DFT results

Ge2TeS2 in Cc
functional: PET-MAD-S 1.6 (machine-learned potential)
bulk modulus: 9 GPa

ordered MgS0.6Se0.2Te0.2 in Imm2
functional: HSE06
bulk modulus: 52 GPa

SrCaBi3 in C2/c
functional: PBEsol
bulk modulus: 40 GPa

TiVCSi in P-3m1
functional: PBEsol
bulk modulus: 197 GPa